Calculated properties

BrI2Tl3 (space group Immm, #71); r2SCAN+rVV10 shifted to the HSE06 gap; refractive index at 589 nm (along a): 2.52; refractive index at 589 nm (along b): 2.51; refractive index at 589 nm (along c): 2.52
Br4Cl2PdRb2 (space group I4/mmm, #139); r2SCAN+rVV10 shifted to the HSE06 gap; refractive index at 589 nm (across c): 3.11; refractive index at 589 nm (along c): 2.40
C4H6N4O4 (space group P-1, #2); r2SCAN+rVV10 shifted to the HSE06 gap; refractive index at 589 nm (at 53° from a): 1.48; refractive index at 589 nm (at 29° from b): 1.84; refractive index at 589 nm (at 43° from a): 2.11
C20H10La2O18 (space group P-1, #2); r2SCAN+rVV10 shifted to the HSE06 gap; refractive index at 589 nm (at 42° from c): 1.64; refractive index at 589 nm (at 30° from a): 1.87; refractive index at 589 nm (at 32° from b): 1.94
BiF3IRb (space group C2/m, #12); r2SCAN shifted to the HSE06 gap; refractive index at 589 nm (at 12° from c): 1.90; refractive index at 589 nm (at 12° from a): 1.96; refractive index at 589 nm (along b): 2.03
Ba3LaS6Sc (space group R-3c, #167); r2SCAN+rVV10 shifted to the HSE06 gap; refractive index at 589 nm (across c): 2.42; refractive index at 589 nm (along c): 2.56
Cl6PuZn (space group P-31m, #162); r2SCAN+rVV10 shifted to the HSE06 gap; refractive index at 589 nm (across c): 1.85; refractive index at 589 nm (along c): 2.03
CsLiOsCl6 (space group P312); r2SCAN+rVV10 shifted to the HSE06 gap; refractive index at 589 nm (across c): 1.68; refractive index at 589 nm (along c): 1.86
NaBi3O2(PO4)2 (space group P1); r2SCAN shifted to the HSE06 gap + SOC; refractive index at 589 nm (at 37° from b): 2.03; refractive index at 589 nm (at 21° from c): 2.04; refractive index at 589 nm (at 15° from a): 2.10
K2NaO3Sc (space group Cmme, #67); r2SCAN shifted to the HSE06 gap; refractive index at 589 nm (along a): 1.69; refractive index at 589 nm (along b): 1.73; refractive index at 589 nm (along c): 1.68
CuLiMnO4 (space group Imma, #74); r2SCAN+U shifted to the HSE06 gap; refractive index at 589 nm (along a): 2.75; refractive index at 589 nm (along b): 2.78; refractive index at 589 nm (along c): 2.78
C14H13NO4 (space group Pc, #7); r2SCAN+rVV10 shifted to the HSE06 gap; refractive index at 589 nm (at 8° from c): 1.56; refractive index at 589 nm (nearly perpendicular to the bc plane): 1.91; refractive index at 589 nm (along b): 1.98